Calculated properties

Within DFT-PBEsol, Ba2ZnO2Br2 (C2/m) is found to have a me* of 0.38 m0.